Computed values

1. monoclinic HfO$_2$ (space group P2$_1$/c), N$_{\mathrm{O}}$-N$_{\mathrm{O}}$ complex, charge +1, spin 1/2, on the O site with 3 Hf at a mean 2.08 Å and the O site with 3 Hf at a mean 2.08 Å, about C1 symmetry, nucleus: Hf with 6 O at 2.06 to 2.27 Å and 1 N at 2.20 Å, 3.01 Å from the atom with the most spin: r2SCAN on HSE06 geometries (remark: the isotropic part lacks core polarization) ¹⁷⁷Hf isotropic hyperfine parameter a$_{iso}$ 87.8 MHz, axial hyperfine constant b of hafnium-177 with A∥ = a + 2b 5.33 MHz
2. HfSiO4 (space group I41/amd), vacancy of Si, charge -3, spin 1/2, about Cs symmetry, nucleus: Hf with 8 O at 1.97 to 2.42 Å, 2.13 Å from the atom with the most spin: DD-PBE0 on HSE06 geometries (remark: this charge is never the stable one; the isotropic part lacks core polarization) ¹⁷⁷Hf isotropic hyperfine parameter a$_{iso}$ 0.54 MHz, axial hyperfine constant b of hafnium-177 with A∥ = a + 2b 1.45 MHz
3. monoclinic HfZrO$_4$ (space group Pc), F$_{\mathrm{O}}$ defect, polar orthorhombic phase, Hf and Zr in alternate (001) planes, charge 0, spin 1/2, on the O site with 1 Hf and 2 Zr at a mean 2.11 Å, about C1 symmetry, nucleus: Hf with 7 O at 2.05 to 2.25 Å, 3.25 Å from the atom with the most spin: HSE (remark: hardly checked against measurements for such a metal; the isotropic part lacks core polarization) ¹⁷⁷Hf isotropic hyperfine parameter a$_{iso}$ -8.03 MHz, axial hyperfine constant b of hafnium-177 with A∥ = a + 2b 2.52 MHz